Simulation summary

Compound & Symmetry & System & Method & Calculated E$_{g}$ [eV] \\
\hline
ScInN$_{2}$ (scandium indium nitride) & C2/m & +2.25% shear, axes [001] and [010] & HSEsol & 2.53 \\
HfSiC$_{2}$ & P3m1 & - & DFT-PBEsol & 1.19 \\
Y-In-Ga compound Y$_{3}$In$_{2}$Ga$_{3}$ & P$\bar{6}$m2 & - & DFT-PBE & 0.00 \\
HfTiS$_{4}$ (hafnium titanium sulfide) & P2/m & +2.25% shear, axes [010] and [001] & DFT-HSE06 & 0.78 \\